First-principles data

trigonal InNb6Te8 in P-3 by r²SCAN+rVV10 → cell volume per atom 24 Å3/atom
Tl5S2I in P4/mbm by HSE06 hybrid DFT → calculated minimum direct energy gap 0.96 eV
cubic PtY2Zn in Fm-3m by r2SCAN meta-GGA → magnetic moment 0.0 μ_B/atom
orthorhombic AlBe2SiTh2 in Imm2 by DFT (PBEsol) → resistivity of a square wire of width 8 nm at 300 K 45.4 μΩ cm
rhombohedral In2NbS2 in R3m, wavelength: 633, thickness: 10 by r2SCAN meta-GGA → colour coordinate b* 7, C* 12, solar absorption efficiency of a flat surface 37 %, visible light transmittance of a film 10 nm thick 40 %, bandwidth of hyperbolic dispersion 0.94 eV, difference in %R between polarizations (λ = 633 nm) 29 points
monoclinic DyO2TeY in P2_1/c by r2SCAN meta-GGA → cell volume per atom 19 Å3/atom
tetragonal Fe2Ir5Nb in I4/mmm by r2SCAN meta-GGA → formation enthalpy -0.4 eV atom⁻¹
ThNi2 in P6/mmm by r2SCAN meta-GGA → theoretical density 10.68 g/cc, energy above the convex hull of competing phases 36 meV/atom, E_coh 5.45 eV atom⁻¹, DOS at the Fermi level 1.08 per eV per atom
La3YI2O12Cl2 in P21212, compare: mixture by RPBE against the same mixture → E_RPBE(compound) − E_RPBE(competing-phase mixture) 50 meV/atom
LiTeF5 in C2 by DFT-LDA → formation enthalpy -2.5 eV atom⁻¹
rhombohedral cesium dichloroiodide (CsICl2) in R-3m by DD-RSH-CAM with spin-orbit coupling → calculated smallest vertical gap relative to the band gap E_g, both from DD-RSH-CAM 0.25 eV
cubic mercury indium sulfide (HgIn2S4) in Fd-3m, temperature: 300 by PET-OMAD, anharmonic (SCPH), static frequency at 300 K, on a structure that the potential relaxed and DFT didn't → static frequency of the lowest-lying zone-centre optic mode at 300 K by SCPH with a machine-learning interatomic potential 43 cm⁻¹
rhombohedral Mg2Pd2Sn in R-3m by r²SCAN, from the optical spectrum → Drude plasma frequency 6.78 eV
tetragonal FeNbRh2 in P4/mmm, double counting: fixed, kelvin: 600 by PBEsol+DMFT at 600 K with a fixed double counting, paramagnetic → calculated paramagnetic-phase band gap from dynamical mean-field theory 0.0 eV, largest long-time local moment (z component, paramagnetic DMFT) 2.7 μB, highest DMFT-calculated instantaneous local moment along the quantization axis 2.89 μB
rhombohedral BeCl4Li2 in R-3 by r2SCAN meta-GGA → cell volume per atom 23 Å3/atom
rhombohedral KS2Y in R-3m by r2SCAN meta-GGA → theoretical density 3.08 g/cc, energy above the convex hull of competing phases -210 meV/atom, E_coh 4.91 eV atom⁻¹
Na4Ag2Se3 in Immm, temperature: 300 by PET-MAD, anharmonic (SCPH), static frequency at 300 K, on a structure that the potential relaxed and DFT didn't → static frequency of the lowest-lying zone-centre optic mode at 300 K by SCPH with a machine-learning interatomic potential -32 cm⁻¹
Ba4SbTe2F7 in P3m1 by HSE06+D3 → magnetic moment 0.0 μ_B/atom
CaCu5-type Co5Y by r2SCAN meta-GGA → maximum local moment m_max 1.86 μB, saturation magnetic polarisation J_s 1.12 T, absolute value of the spin polarization at E_F 79 %, energy of the lowest non-ferromagnetic order relative to the ferromagnetic state 72 meV per magnetic atom [measured: ordered moment 1.72 μB (CaCu5 type, for Co, 3g site, neutron diffraction), saturation magnetisation 1.06 T (CaCu5 type, 298 K)]
Hf2PdCu in Fm-3m by DFT (PBE) → magnetic moment 0.0 μ_B/atom
NaI in Fm-3m by r²SCAN+rVV10 → bulk modulus B_0 19 GPa [measured: bulk modulus 14.9 GPa (single crystal, 298 K, from measured single-crystal elastic constants)]
LiIn4F5 in I4/m by r2SCAN meta-GGA → cell volume per atom 17 Å3/atom
tetragonal AlCuI4 in I-4 by HSE06 hybrid DFT → calculated minimum direct energy gap 3.84 eV
monoclinic Na2O3Ti in C2/m by HSE06, of the electrons alone, at long wavelengths → birefringence δ 0.270, index of refraction 1.909
Nb2SeSI2 in Imm2 by r²SCAN+rVV10 → calculated minimum direct energy gap 0.37 eV
BaPd2Sb2 in I4/mmm by r²SCAN+rVV10, from the optical spectrum → Drude plasma frequency 4.94 eV
orthorhombic P4Sr3 in Fdd2 by r²SCAN+rVV10 with independent particles and HSE06's gap → independent-particle electronic dielectric constant 8.52, spread in the absorption edge across light polarizations 0.13 eV, theoretical maximum solar cell efficiency for a film 500 nm thick 23.5 %, α(589 nm) 14.83 per μm
trigonal Ga2GeNi2 in P-3m1 by DFT (PBEsol) → resistivity of a square wire of width 8 nm at 300 K 23.8 μΩ cm
monoclinic ordered In0.5Ga0.5Te in Pm by a calculation of effective masses (r²SCAN on HSE06+D3's structure, without spin-orbit coupling) → effective hole mass m_h* along the direction of smallest mass 0.09 m₀, effective hole mass m_h* along the direction of largest mass 0.80 m₀, energy separation to the next band at the valence band maximum 1.18 eV, minimum energy separation to the next conduction band for states near the CBM 0.02 eV, minimum splitting between the top two valence bands near the VBM 1.08 eV, direction-averaged effective mass of electrons or holes, whichever is heavier (r2SCAN) 0.29 m₀
TlNbS2 in P-6m2 by r²SCAN+rVV10 → solar absorption efficiency of a flat surface 60 %, negative of the ratio of the real to the imaginary part of the permittivity at 633 nm 0.00, R(633 nm) 35 %
orthorhombic CLi in Cmcm by r2SCAN meta-GGA → formation enthalpy 0.1 eV atom⁻¹ [measured: Li2C2 (Immm): formation enthalpy -59 kJ/mol, or -0.153 eV/atom]
orthorhombic rubidium tin bromide (RbSnBr3) in Pmc2_1 by r²SCAN+rVV10 → cell volume per atom 37 Å3/atom